Computed values

## cubic antiperovskite Ca3SbN, uniaxial strain ε = -1% along [110]
HSE06@PBE results
calculated VBM–CBM gap: 1.28 eV

## monoclinic YScAl4N6 in Cm
LDA results
remark: doubtful: it includes the strain energy of another functional's geometry
ΔH_f: -1.73 eV per atom